With optB88-vdW on rev-vdW-DF2 geometries, we obtain for an ordered monolayer of the amine C4H11N (R-NH2 → RNH2*, R = butyl) on bare tetragonal W2N(001), of the β-Mo2N type (remark: this kind of calculation missed its lab check) a packing density with the lowest energy per molecule (out of 3.64 and 5.46) of 3.64 molecules/nm².
Calculations on an ordered monolayer of the carboxylic acid C19H38O2 (R-COOH → RCOO* + H*, R = octadecyl, H* on a surface anion) on bare RuO2(110) with BEEF-vdW on rev-vdW-DF2 geometries (remark: this kind of calculation missed its lab check; r2SCAN+rVV10's magnetism here may be an artefact; at one density or more, not every molecule is bonded to the surface; at one density or more, protons moved, so the layer isn't quite the equation's product; at one density or more, without spin, though the layer may be magnetic) yield a packing density with the lowest energy per molecule (out of 2.55, 3.4 and 5.1) of 2.55 molecules/nm².
With optB88-vdW on rev-vdW-DF2 geometries, we obtain for an ordered monolayer of the silanetriol C10H7F17O3Si (O-H* + R-Si(OH)3 → O-Si(OH)2R* + H2O, R = 1H,1H,2H,2H-perfluorodecyl) on hydroxylated wurtzite ZnO(0001), with 5.6 bridging OH per nm² (remark: this kind of calculation missed its lab check; the polar slab has an unscreened field; the silanes aren't cross-linked; at one density or more, protons moved, so the layer isn't quite the equation's product; at one density or more, includes a rearrangement of the surface) a packing density with the lowest energy per molecule (out of 2.22, 2.77 and 3.7) of 2.77 molecules/nm².
With BEEF-vdW on rev-vdW-DF2 geometries, we obtain for an ordered monolayer of the thiol C11H22S (R-SH → RS* + ½ H2, R = undec-10-enyl) on clean gold (111) surface (remark: this kind of calculation missed its lab check; without the metal adatoms that real thiolates bind; without the herringbone reconstruction) a packing density with the lowest energy per molecule (out of 3.92, 4.58 and 5.49) of 4.58 molecules/nm².
Calculations on an ordered monolayer of the phosphonic acid C12H24F3O3P (R-PO(OH)2 → RPO3H* + H*, R = 12,12,12-trifluorododecyl, H* on a surface anion) on clean rutile SnO2(110) slab with r2SCAN+rVV10 on rev-vdW-DF2 geometries (remark: this kind of calculation missed its lab check; sensitive to the slab's thickness; at one density or more, not every molecule is bonded to the surface; at one density or more, a proton has passed between the heads, so the equation gives their average form; at one density or more, protons moved, so the layer isn't quite the equation's product) yield a packing density with the lowest energy per molecule (out of 2.33, 3.11 and 4.66) of 2.33 molecules/nm².
With r2SCAN+rVV10 on rev-vdW-DF2 geometries, we obtain for an ordered monolayer of the phosphonic acid C8H19O3P (R-PO(OH)2 → RPO3H* + H*, R = octyl, H* on a surface anion) on unfunctionalized GaN(10-10) (remark: this kind of calculation missed its lab check; at one density or more, protons moved, so the layer isn't quite the equation's product) a packing density with the lowest energy per molecule (out of 2.43, 3.04 and 4.06) of 3.04 molecules/nm².
With r2SCAN+rVV10 on rev-vdW-DF2 geometries, we obtain for an ordered monolayer of the carboxylic acid C9H18O2 (R-COOH → RCOO* + ½ H2, R = octyl) on clean aluminum (111) surface (remark: this kind of calculation missed its lab check) a packing density with the lowest energy per molecule (out of 3.63, 4.15 and 4.84) of 3.63 molecules/nm².
Calculations on an ordered monolayer of the phosphonic acid C11H25O3P (R-PO(OH)2 → RPO3H* + H*, R = undecyl, H* on a surface anion) on unfunctionalized AlN(10-10) with BEEF-vdW on rev-vdW-DF2 geometries (remark: this kind of calculation missed its lab check; at one density or more, protons moved, so the layer isn't quite the equation's product; at one density or more, the molecules pull a cation off the surface, and may etch it) yield a packing density with the lowest energy per molecule (out of 2.59, 3.24 and 4.32) of 3.24 molecules/nm².
With r2SCAN+rVV10 on rev-vdW-DF2 geometries, we obtain for an ordered monolayer of the phosphonic acid C8H19O3P (R-PO(OH)2 → RPO3* + H2, R = octyl) on clean tantalum (110) surface (remark: this kind of calculation missed its lab check) a packing density with the lowest energy per molecule (out of 3.72, 4.35 and 5.21) of 3.72 molecules/nm².
With BEEF-vdW on rev-vdW-DF2 geometries, we obtain for an ordered monolayer of the alcohol C4H10O (R-OH → RO* + H*, R = butyl, H* on a surface anion) on unfunctionalized MgO(100) (remark: this kind of calculation missed its lab check; at one density or more, protons moved, so the layer isn't quite the equation's product) a packing density with the lowest energy per molecule (out of 3.25, 3.79 and 4.55) of 4.55 molecules/nm².
With r2SCAN+rVV10 on rev-vdW-DF2 geometries, we obtain for an ordered monolayer of the carboxylic acid C12H24O3 (R-COOH → RCOO* + H*, R = 11-hydroxyundecyl, H* on a surface anion) on bare (001) surface of the monoclinic polymorph of HfO2 (remark: this kind of calculation missed its lab check; at one density or more, includes a rearrangement of the surface) a packing density with the lowest energy per molecule (out of 2.53 and 3.79) of 2.53 molecules/nm².
Calculations on an ordered monolayer of the alcohol C10H5F17O (R-OH → RO* + ½ H2, R = 1H,1H,2H,2H-perfluorodecyl) on clean silver (111) surface with r2SCAN+rVV10 on rev-vdW-DF2 geometries (remark: this kind of calculation missed its lab check) yield a packing density with the lowest energy per molecule (out of 2.32, 2.78 and 3.47) of 2.78 molecules/nm².
Calculations on an ordered monolayer of the amine C8H19N (R-NH2 → RNH2*, R = octyl) on bare monoclinic ZrO2(001) with rev-vdW-DF2 (remark: this kind of calculation missed its lab check; at one density or more, includes a rearrangement of the surface) yield a packing density with the lowest energy per molecule (out of 2.48 and 3.73) of 2.48 molecules/nm².
Calculations on an ordered monolayer of the amine C12H27N (R-NH2 → RNH2*, R = dodecyl) on clean niobium (110) surface with rev-vdW-DF2 (remark: this kind of calculation missed its lab check) yield a packing density with the lowest energy per molecule (out of 3.72, 4.34 and 5.21) of 3.72 molecules/nm².
With rev-vdW-DF2, we obtain for an ordered monolayer of the phosphonic acid C10H6F17O3P (R-PO(OH)2 → RPO3H* + H*, R = 1H,1H,2H,2H-perfluorodecyl, H* on a surface anion) on bare α-Al2O3(1-102) (remark: this kind of calculation missed its lab check; at one density or more, protons moved, so the layer isn't quite the equation's product) a packing density with the lowest energy per molecule (out of 2.05, 2.74 and 3.08) of 2.74 molecules/nm².
Calculations on an ordered monolayer of the alkyne C6H10 (R-C≡CH → RCC* + ½ H2, R = butyl) on unfunctionalized RuAl(110) with optB88-vdW on rev-vdW-DF2 geometries (remark: this kind of calculation missed its lab check; r2SCAN+rVV10's magnetism here may be an artefact) yield a packing density with the lowest energy per molecule (out of 3.19, 3.99 and 5.32) of 3.99 molecules/nm².